Crystal; Space group; Case; Functional; Result; measured
Sr3Ca3Sn2O; P-3m1; (2+2) SL; MACE-MPA-0 (machine-learned potential); "shear modulus (Hill average) 21.45 GPa; Young's modulus (Hill average) 52.65 GPa; elastic constant C11 74.62 GPa; elastic constant C12 22.26 GPa; elastic constant C13 10.76 GPa; elastic constant C33 57.60 GPa"; -
MnNi5; Amm2; -; MACE-MPA-0 (machine-learned potential); "shear modulus (Hill average) 72.54 GPa; Young's modulus (Hill average) 189.3 GPa; highest zone-centre vibration of the computed cell 261.7 cm⁻¹; Poisson's ratio (Hill average) 0.305; longitudinal speed of sound in a polycrystal 5.476 km/s; transverse speed of sound in a polycrystal 2.902 km/s"; -
TiTaCo; Fmmm; -; EAM (force field); "shear modulus (Hill average) 35.73 GPa; Young's modulus (Hill average) 99.19 GPa; highest zone-centre vibration of the computed cell 330.3 cm⁻¹; Poisson's ratio (Hill average) 0.388; longitudinal speed of sound in a polycrystal 4.372 km/s; transverse speed of sound in a polycrystal 1.870 km/s"; -
ordered PbSe0.5S0.5; P4/mmm; (3+3) SL; PBEsol; "shear modulus (Hill average) 31.43 GPa; Young's modulus (Hill average) 79.53 GPa; Poisson's ratio (Hill average) 0.265; longitudinal speed of sound in a polycrystal 3.496 km/s; transverse speed of sound in a polycrystal 1.975 km/s; elastic Debye temperature 217.8 K"; -
ordered SnPbS0.5Se0.5Te; R-3m; (4+4) SL; PET-MAD-S 1.6 (machine-learned potential); "shear modulus (Hill average) 23.05 GPa; Young's modulus (Hill average) 58.82 GPa; elastic constant C11 72.70 GPa; elastic constant C12 24.87 GPa; elastic constant C13 34.16 GPa; elastic constant C33 61.92 GPa"; -
La2AgAuO4; P2; (2+2) SL; SevenNet-0+D3(BJ) (machine-learned potential); "shear modulus (Hill average) 30.23 GPa; Young's modulus (Hill average) 82.21 GPa; Poisson's ratio (Hill average) 0.359; longitudinal speed of sound in a polycrystal 4.306 km/s; transverse speed of sound in a polycrystal 2.017 km/s; elastic Debye temperature 257.6 K"; -
ordered CsZnAs0.5P0.5; P-3m1; (2+2) SL; PBEsol; "shear modulus (Hill average) 23.81 GPa; Young's modulus (Hill average) 58.41 GPa; Poisson's ratio (Hill average) 0.227; longitudinal speed of sound in a polycrystal 3.727 km/s; transverse speed of sound in a polycrystal 2.216 km/s; elastic Debye temperature 238.6 K"; -
YScN2; P4/nmm; (2+2) SL; PBEsol; "shear modulus (Hill average) 138.5 GPa; Young's modulus (Hill average) 331.9 GPa; Poisson's ratio (Hill average) 0.198; longitudinal speed of sound in a polycrystal 8.385 km/s; transverse speed of sound in a polycrystal 5.146 km/s; elastic Debye temperature 722.0 K"; -
ordered Ba0.5Ca0.5Si2; P6/mmm; (2+2) SL; PET-OMAD-S (machine-learned potential); "shear modulus (Hill average) 12.36 GPa; Young's modulus (Hill average) 34.49 GPa; elastic constant C11 76.21 GPa; elastic constant C12 75.51 GPa; elastic constant C13 26.46 GPa; elastic constant C33 91.50 GPa"; -
ordered Cs0.5Rb0.5MgSb; P4mm; -; PET-OMAD-S (machine-learned potential); "shear modulus (Hill average) 11.70 GPa; Young's modulus (Hill average) 29.27 GPa; elastic constant C11 43.17 GPa; elastic constant C12 8.46 GPa; elastic constant C13 12.27 GPa; elastic constant C33 26.74 GPa"; -
PdAuIn3; P2/m; (1+1) SL; PET-OMat-S (machine-learned potential); "shear modulus (Hill average) 19.51 GPa; Young's modulus (Hill average) 53.48 GPa; Poisson's ratio (Hill average) 0.370; longitudinal speed of sound in a polycrystal 3.114 km/s; transverse speed of sound in a polycrystal 1.412 km/s; elastic Debye temperature 169.2 K"; -
MgZnO2; P4/nmm; 2 + 2 superlattice; PET-OMat-S (machine-learned potential); "shear modulus (Hill average) 83.62 GPa; Young's modulus (Hill average) 212.8 GPa; Poisson's ratio (Hill average) 0.273; longitudinal speed of sound in a polycrystal 7.254 km/s; transverse speed of sound in a polycrystal 4.056 km/s; elastic Debye temperature 625.2 K"; -
wurtzite SiC; -; -; MACE-MPA-0 (machine-learned potential); "shear modulus (Hill average) 161.7 GPa; Young's modulus (Hill average) 388.9 GPa; elastic constant C11 456.1 GPa; elastic constant C12 132.9 GPa; elastic constant C13 52.51 GPa; elastic constant C33 572.7 GPa"; SiC (phase not stated): shear modulus 170 GPa (ceramic, sintered plate, average of nine points, ultrasonic pulse-echo), Young's modulus 430 GPa (bulk value)
fluorite-type SnO2; Fm-3m; -; HSE06; "shear modulus (Hill average) 66.27 GPa; Young's modulus (Hill average) 182.0 GPa; elastic constant C11 576.9 GPa; elastic constant C12 69.89 GPa; elastic constant C44 14.11 GPa; Poisson's ratio (Hill average) 0.373"; SnO2 (P42/mnm): shear modulus 101.7 GPa, Young's modulus 233 GPa, Poisson's ratio 0.29 (298 K)
Ba3Ca3S5; Cm; (1+1) SL; PET-OMAD-S (machine-learned potential); "shear modulus (Hill average) 26.57 GPa; Young's modulus (Hill average) 66.20 GPa; highest zone-centre vibration of the computed cell 243.6 cm⁻¹; Poisson's ratio (Hill average) 0.246; longitudinal speed of sound in a polycrystal 4.667 km/s; transverse speed of sound in a polycrystal 2.709 km/s"; -
SnGeO4; Cmmm; 1 + 1 superlattice; rigid-ion Morse (force field); "shear modulus (Hill average) 136.7 GPa; Young's modulus (Hill average) 346.2 GPa; Poisson's ratio (Hill average) 0.267; longitudinal speed of sound in a polycrystal 8.040 km/s; transverse speed of sound in a polycrystal 4.535 km/s; elastic Debye temperature 683.0 K"; -
YCoFeSiGe; P-4m2; (1+1) SL; PET-OMat-S (machine-learned potential); "shear modulus (Hill average) 82.42 GPa; Young's modulus (Hill average) 205.3 GPa; Poisson's ratio (Hill average) 0.246; longitudinal speed of sound in a polycrystal 6.097 km/s; transverse speed of sound in a polycrystal 3.540 km/s; elastic Debye temperature 470.4 K"; -
FeMoCoPt; P4/mmm; 2 + 2 superlattice; PET-OMat-S (machine-learned potential); "shear modulus (Hill average) 87.13 GPa; Young's modulus (Hill average) 227.6 GPa; Poisson's ratio (Hill average) 0.306; longitudinal speed of sound in a polycrystal 4.992 km/s; transverse speed of sound in a polycrystal 2.638 km/s; elastic Debye temperature 369.1 K"; -
V2Cr2GaSnC2; P3m1; (1+1) SL; PET-OMat-S (machine-learned potential); "shear modulus (Hill average) 81.40 GPa; Young's modulus (Hill average) 204.8 GPa; highest zone-centre vibration of the computed cell 667.9 cm⁻¹; Poisson's ratio (Hill average) 0.258; longitudinal speed of sound in a polycrystal 5.984 km/s; transverse speed of sound in a polycrystal 3.417 km/s"; -
Au2ZnGeTe4; I-4; -; PET-OMat-S (machine-learned potential); "shear modulus (Hill average) 17.58 GPa; Young's modulus (Hill average) 46.60 GPa; elastic constant C11 60.44 GPa; elastic constant C12 37.68 GPa; elastic constant C13 36.98 GPa; elastic constant C33 56.41 GPa"; -
BaPt2CuAgAu; Cccm; (1+1) SL; PET-OMAD-S (machine-learned potential); "shear modulus (Hill average) 41.21 GPa; Young's modulus (Hill average) 109.5 GPa; highest zone-centre vibration of the computed cell 208.4 cm⁻¹; Poisson's ratio (Hill average) 0.329; longitudinal speed of sound in a polycrystal 3.555 km/s; transverse speed of sound in a polycrystal 1.796 km/s"; -
Ru2CuAl3; Cmmm; -; PET-OMat-S (machine-learned potential); "shear modulus (Hill average) 97.52 GPa; Young's modulus (Hill average) 245.4 GPa; Poisson's ratio (Hill average) 0.258; longitudinal speed of sound in a polycrystal 6.467 km/s; transverse speed of sound in a polycrystal 3.691 km/s; elastic Debye temperature 514.1 K"; -
NaCuMnTe2; P3m1; -; SevenNet-0 (machine-learned potential); "shear modulus (Hill average) 9.05 GPa; Young's modulus (Hill average) 24.32 GPa; elastic constant C11 51.58 GPa; elastic constant C12 25.76 GPa; elastic constant C13 16.14 GPa; elastic constant C33 29.33 GPa"; -
ordered Zn0.5Cd0.5Se0.25Te0.75; R3m; (2+2) SL; MACE-MPA-0 (machine-learned potential); "shear modulus (Hill average) 16.21 GPa; Young's modulus (Hill average) 42.89 GPa; elastic constant C11 65.65 GPa; elastic constant C12 28.63 GPa; elastic constant C13 24.83 GPa; elastic constant C33 76.43 GPa"; -